Relaxed structures from a DFT study of the aqueous half-reaction [Ir(NH3)3(H2O)3]⁴⁺ + e⁻ ⇌ [Ir(NH3)3(H2O)3]³⁺

They can include metastable forms and fragments. Learned potentials proposed many of the starting structures.

A dissolved species with 12 outer waters (39 H, 1 Ir, 3 N and 15 O atoms, charge +4, doublet), relaxed in B3LYP-D4 in a continuum of water:
58
pbc="F F F"
Ir 0.226 -0.531 -0.492
N -1.216 -1.755 0.348
H -2.17 -1.381 0.188
H -1.084 -1.892 1.356
H -1.191 -2.687 -0.085
N 1.624 -1.33 0.8
H 2.551 -0.917 0.648
H 1.716 -2.344 0.667
H 1.361 -1.154 1.79
N -0.373 0.831 0.918
H -1.337 1.137 0.746
H -0.308 0.441 1.876
H 0.229 1.69 0.916
O 1.572 0.73 -1.229
O -1.228 0.289 -1.784
O 0.647 -1.966 -1.829
H 1.173 1.473 -1.79
H 2.348 1.099 -0.606
H -1.379 -0.328 -2.557
H -0.915 1.159 -2.154
H -0.037 -2.028 -2.573
H 0.883 -2.914 -1.462
O 1.192 3.166 1.128
H 0.848 3.813 0.473
H 1.074 3.554 2.025
O 0.139 4.7 -0.936
H 0.685 5.432 -1.268
H -0.73 5.096 -0.758
O 0.973 3.957 3.761
H 1.429 4.758 4.065
H 0.085 4.008 4.149
O -1.359 -1.764 -3.444
H -2.114 -2.311 -3.07
H -1.391 -1.825 -4.411
O -3.707 -0.713 -0.634
H -3.239 0.013 -1.085
H -4.509 -0.324 -0.255
O 2.281 1.514 4.163
H 1.849 2.391 4.052
H 3.044 1.534 3.564
O -3.275 -3.053 -2.147
H -2.776 -3.656 -1.557
H -3.55 -2.3 -1.579
O 0.149 2.477 -2.5
H 0.1 3.331 -1.997
H 0.306 2.706 -3.43
O 0.585 -0.426 3.303
H 0.257 -0.952 4.047
H 1.195 0.256 3.687
O 1.079 -4.184 -0.738
H 1.592 -4.846 -1.228
H 0.163 -4.546 -0.657
O 3.225 1.646 0.377
H 3.974 2.125 -0.01
H 2.606 2.336 0.747
O -1.602 -4.831 -0.626
H -1.733 -5.632 -1.16
H -1.933 -5.071 0.256
